## TS for the homogeneous vapor-phase exchange of ligands that converts WO2Cl2 and SiH2I2 into WO2ClI and SiH2ClI, on the singlet potential energy surface
ωB97X-D3(BJ) results
Si-Cl distance (forming bond): 2.31 Å
Si-Cl Mayer bond order (forming bond): 0.69

## TS of the oxidative addition Ru(CH2CHCH2)2(g) + SiH2Cl2(g) → Ru(CH2CHCH2)2(SiH2Cl)Cl(g), step 2 of 2 on the singlet surface
ωB97X-D3(BJ) results
Si-Cl distance (bond that the reaction breaks): 2.54 Å
Si-Cl Mayer bond order (bond that the reaction breaks): 0.40
Ru-Si distance (bond that the reaction forms): 2.22 Å
Ru-Si Mayer bond order (bond that the reaction forms): 0.78
Ru-Cl distance (bond that the reaction forms): 2.44 Å
Ru-Cl Mayer bond order (bond that the reaction forms): 0.60

## TS for the homogeneous vapor-phase exchange of ligands that converts WH3Cl3 and SiH4 into WH4Cl2 and SiH3Cl, on the singlet potential energy surface
ωB97X-D3(BJ) results
Si-Cl distance (forming bond): 2.34 Å
Si-Cl Mayer bond order (forming bond): 0.63

## the transition state of the gas-phase protolysis SiHCl2OCH3 + CH3OH → SiHCl(OCH3)2 + HCl, singlet path
ωB97X-D3(BJ) results
Si-Cl distance (breaking bond): 2.54 Å
Si-Cl Mayer bond order (breaking bond): 0.54
H-O distance (breaking bond): 1.03 Å
H-O Mayer bond order (breaking bond): 0.73
Si-O distance (forming bond): 1.80 Å
Si-O Mayer bond order (forming bond): 0.76